Calculated properties

compound & space group & case & functional & remark & result \\
\hline
baddeleyite (zirconia) & - & defect pair of substitutional niobium on the zirconium site and substitutional gallium on the zirconium site, charge +1, spin 1/2, about C1 symmetry, nucleus: Zr with 7 O at 2.04 to 2.31 Å, 2.31 Å from the atom with the most spin & HSE06 & a lower, rearranged state exists & ⁹¹Zr nuclear quadrupole coupling constant (NQCC) -31.0 MHz; asymmetry parameter of the electric-field-gradient (EFG) tensor 0.82; spin density integrated over the atom's Voronoi cell -0.010 electrons; l = 0 projected spin population in the atom's PAW sphere -0.002 electrons; p-projected spin magnetization within the atom's PAW sphere -0.001 electrons; integrated d spin density inside the atomic PAW sphere -0.007 electrons \\
HZO (HfZrO$_{4}$) & Pc & defect pair of an interstitial hydrogen atom and substitutional titanium on the hafnium site, polar orthorhombic phase, Hf and Zr in alternate (001) planes, charge 0, spin 1/2, about C1 symmetry, nucleus: Zr with 7 O at 2.04 to 2.26 Å, 3.33 Å from the atom with the most spin & PBEsol on HSE06 geometries & not checked against measurements & ⁹¹Zr nuclear quadrupole coupling constant (NQCC) 16.3 MHz \\